intermediate IM2 in the Ga-As bond-breaking reaction of HF2⁻(aq) with the GaAs model cluster Ga(OH)2(H2O)-AsH2, 3 further explicit waters, etchant at 1 mol/L, a path on which the metal first binds the new group; at this point: with the bond whole and a new group other than water on the metal | ωB97M-V/SMD//B3LYP-D4 | Wiberg bond index (WBI) for the Ga-As bond to the departing group: 0.68 | q_IAO(central Ga): 1.22 e | intrinsic atomic orbital (IAO) charge of the departing arsenic: 0.40 e | Wiberg bond index of the newly formed Ga–F bond: 0.56
N4Si3 (P6_3/m), β-Si3N4 type, pure shear stress on the (11-20) plane in the [0001] direction | RPBE | true shear stress τ at γ = 21%: 18.3 GPa | true shear stress τ at γ = 24.5%: 20.3 GPa | true shear stress τ at γ = 26.2%: 20.9 GPa | true shear stress τ at γ = 27.1%: 21.1 GPa | true shear stress τ at γ = 27.6%: 21.0 GPa
Pd (Fm-3m), 1/2⟨110⟩ dislocation with its line perpendicular to the Burgers vector, 1/2⟨110⟩(111) slip system, dislocation line along ⟨112⟩, dipole array with a core–core distance of 24 Å | DFT (PBEsol) (remark: not checked against measurements; includes a splitting whose width the cell sets) | dislocation core energy per unit length (core radius r_c = b): 0.115 eV/Å
H-terminated Si(110) (one H per top-layer Si atom), reaction PH2(tBu) → PH(tBu)* + H* (opening one of the surface's Si-Si bonds; PH2(tBu) = (tert-butyl)phosphine), 1.25 nm² surface unit cell | r²SCAN+rVV10 (remark: not checked against measurements) | energy change of reaction from isolated reactants to adsorbed products: 0.14 eV
gaseous GeH3F⁺, doublet, rearranged, cation of: fluorogermane | ωB97X-D3(BJ) | shortest d(Ge–H): 1.538 Å | Ge-F internuclear distance: 2.105 Å
HfO2 film on the Ga-terminated GaAs(001) substrate, Ga atom (bonded to 1 H at 1.55 Å, 1 O at 1.87 Å and 2 As at 2.43 to 2.44 Å; 0.6 Å into the GaAs from the interface) in a stack | HSE06 ΔSCF (remark: atoms' shifts narrowly missed their lab check; one small model of the interface) | Ga 2p chemical shift from the average binding energy in the bulk-like region of the GaAs: -0.25 eV
perovskite SrTiO3 with 3 Sr replaced by Ca in a supercell of 8 formula units, one quasi-random cell, stress-free, space group Pm | DFT (PBEsol) (remark: not checked against measurements) | lowest Γ-point optical phonon frequency (40-atom cell, no LO-TO splitting): 52 cm-1 | maximum optical phonon frequency at Γ (40-atom cell, LO–TO splitting neglected): 814 cm-1
a-In–Ga–Zn–O with cation ratio In:Ga:Zn = 1:3:2, O atom (neighbours Ga at 1.87 Å (which has 3 O), Ga at 1.88 Å (4 O), In at 2.16 Å (5 O); 2.95 Å from the defect) at an O vacancy holding one H (charge 0; as H on metal; the missing O was bonded to 3 Ga; nearest metals Ga at 1.9 Å, Ga at 1.9 Å, Ga at 2.5 Å, Ga at 3.3 Å and Ga at 3.3 Å) | r2SCAN meta-GGA (remark: not checked against measurements; a learned potential made the glass; this form is never the stable one in HSE06) | A_iso(¹⁷O): -82.0 MHz | smallest-magnitude ¹⁷O A-tensor principal component: -64.0 MHz | intermediate-magnitude principal value of the ¹⁷O hyperfine tensor: -65.0 MHz | ¹⁷O hyperfine coupling A_zz (largest-magnitude principal value): -115 MHz